DFT results

According to HSE06 on r2SCAN+rVV10 geometries, Ti-doped polar orthorhombic Hf0.5Zr0.5O2 (Pca2₁) with Ti on 12.5% of cation sites ((111) epitaxial film, biaxial strain of +2%, alloy modelled by one Hf14Zr14Ti4O64 SQS, spatially uniform switching where the spacer layers turn polar and the polar layers turn into spacers) has a calculated band gap (at the transition state) of 5.00 eV.
At the r2SCAN+rVV10 level, non-polar orthorhombic (Pbcn) Hf0.5Zr0.5O2 with La on 3.12% of the cation sites and F on 1.56% of the anion sites (stress-free, one quasi-random Zr16Hf15LaO63F cell) (remark: not checked against measurements) shows a calculated band gap (counting any defect levels) of 5.03 eV.
According to r2SCAN+rVV10, rocksalt Al0.75Sc0.25N co-doped with 4.17% Hf on the cation sublattice and 4.17% C on the anion sublattice (fully relaxed Al34Sc12Hf2C2N46 supercell, one special quasi-random structure) (remark: the same calculation in HSE06 missed its lab check) has a calculated band gap (counting any defect levels) of 1.67 eV.
At the HSE06 on r2SCAN+rVV10 geometries level, wurtzite ZnS with Mg on 16.7% of the cation sites (stress-free, one quasi-random Zn40Mg8S48 cell) (remark: this method missed its lab check) shows a calculated band gap (counting any defect levels) of 3.64 eV.
According to r2SCAN+rVV10, ZrO2 in the antipolar Pbca structure with a cation-site Ti doping level of 12.5% (epitaxial constraint: polar phase (111), biaxial strain +2%, orientation of lowest energy for this phase, 1 SQS, Zr28Ti4O64) (remark: not checked against measurements) has a calculated band gap (counting any defect levels) of 3.21 eV.
At the LDA level, rock-salt MgO with 4 Y for Mg and 2 Mg vacancies per 16 formula units (most stable arrangement identified, C2 cell fully relaxed at 0 GPa) (remark: not checked against measurements) shows a calculated band gap of 3.90 eV.
At the HSE06 on r2SCAN+rVV10 geometries level, non-polar orthorhombic (Pbcn) HfO2 with Sc on 6.25% of the cation sites and compensating vacancies on 1.56% of the O sites (clamped to the polar phase's (111) plane at +3% biaxial strain, in its own lowest orientation, one quasi-random Hf30Sc2O63 cell) (remark: not checked against measurements) shows a calculated band gap (counting any defect levels) of 5.44 eV.